First-principles data

Task: estimate the r2SCAN result for magnesium germanium diphosphide in P4₁2₁2.
Answer: density 2.86 g/cm³ and cohesive energy 3.42 eV/atom
As measured, MgGeP2 (sphalerite, F-43m) has a density of 2.92 g/cm³ (298 K, X-ray).

Task: estimate the r2SCAN+rVV10 result for Cs2TiS6 in C2/c.
Answer: density 3.29 g/cm³ and cohesive energy 3.82 eV/atom

Q: What does r2SCAN give for rubidium osmium tantalum oxide (Rb₂OsTaO₆) in P6₃mc?
A: The density is 7.31 g/cm³ and the cohesive energy is 5.55 eV/atom.

Q: What does PBE give for Na₂BeGeO₄ in I4̄?
A: The density is 3.43 g/cm³, the energy above competing phases is 13 meV/atom and the cohesive energy is 4.77 eV/atom.

Task: estimate the r2SCAN+U result for BaFeSi₂O₆ in C2/c.
Answer: density 4.58 g/cm³

Q: What does r2SCAN+rVV10 give for NaBiO2 in Cc?
A: The density is 7.22 g/cm³, the energy above competing phases is 35 meV/atom and the cohesive energy is 3.83 eV/atom.

Q: What does PBE give for BaLa2ZnO5 in I4/mcm?
A: The density is 6.61 g/cm³, the energy above competing phases is 17 meV/atom and the cohesive energy is 5.79 eV/atom.

Q: What does r2SCAN give for CuGaSi₂As₄ in Pmn2₁ (spin-paired calculation)?
A: The density is 4.83 g/cm³ and the cohesive energy is 3.62 eV/atom.

Task: estimate the r2SCAN result for BeAlF5 in P4/n.
Answer: density 3.15 g/cm³, energy above competing phases 17 meV/atom and cohesive energy 5.38 eV/atom

Task: estimate the r2SCAN+U+rVV10 result for manganic oxide in C2/c.
Answer: density 5.10 g/cm³
In the lab, Mn2O3 (cubic, Ia-3) shows a density of 5 g/cm³ (298 K).

Task: estimate the r2SCAN result for ferric antimonate in Cm.
Answer: density 6.03 g/cm³, energy above competing phases 11 meV/atom and cohesive energy 4.69 eV/atom
Measurements on FeSbO4 (rutile, P42/mnm) find a density of 6 g/cm³ (powder).

Task: estimate the r2SCAN result for chromium cobalt silicide (CrCoSi) in Pnma.
Answer: density 6.43 g/cm³, energy above competing phases -62 meV/atom and cohesive energy 4.68 eV/atom

Task: estimate the r2SCAN result for CdC2O4 in P21/c.
Answer: density 4.03 g/cm³, energy above competing phases 86 meV/atom and cohesive energy 5.23 eV/atom

Task: estimate the r2SCAN result for titanium tantalum nitride (Ti₄TaN₅) in P6̄m2.
Answer: density 7.53 g/cm³, energy above competing phases 36 meV/atom, cohesive energy 6.85 eV/atom and states at Fermi level 0.31 per eV per atom

Task: estimate the r2SCAN result for calcium beryllium nitride (CaBe₂N₂) in P4/mbm.
Answer: density 2.66 g/cm³, energy above competing phases 43 meV/atom and cohesive energy 5.08 eV/atom

Task: estimate the r2SCAN result for cesium potassium silver fluoride (Cs₂KAgF₆) in Fm3̄m.
Answer: density 4.48 g/cm³, energy above competing phases -61 meV/atom and cohesive energy 3.41 eV/atom

Q: What does r2SCAN+rVV10 give for P₄S₅I₂ in P1?
A: The density is 2.77 g/cm³, the energy above competing phases is 95 meV/atom and the cohesive energy is 3.04 eV/atom.

Q: What does PBEsol give for cobalt monoselenide in P4/nmm?
A: The density is 6.71 g/cm³ and the states at Fermi level is 1.18 per eV per atom.
When CoSe (P63/mmc) is measured, the density is 7.65 g/cm³ (288 to 298 K).

Q: What does r2SCAN give for OsSbAs in Pmn2₁?
A: The density is 11.09 g/cm³, the energy above competing phases is 22 meV/atom and the cohesive energy is 4.66 eV/atom.

Task: estimate the r2SCAN+U result for Hg₂GeO₄ in I4₁/a.
Answer: density 6.92 g/cm³

Task: estimate the r2SCAN+D4 result for silicon(II) bromide in R3̄.
Answer: density 3.02 g/cm³ and energy above competing phases 51 meV/atom

Task: estimate the PBE result for U₂BC in Cmcm.
Answer: density 14.38 g/cm³, energy above competing phases 120 meV/atom, cohesive energy 6.89 eV/atom and states at Fermi level 1.60 per eV per atom

Q: What does r2SCAN give for zinc scandium fluoride (Zn₂ScF₇) in I4/mmm?
A: The density is 2.04 g/cm³, the energy above competing phases is 145 meV/atom and the cohesive energy is 4.42 eV/atom.

Q: What does PBE give for TcBe2 in P63/mmc?
A: The density is 6.59 g/cm³, the energy above competing phases is -167 meV/atom, the cohesive energy is 5.18 eV/atom and the states at Fermi level is 0.41 per eV per atom.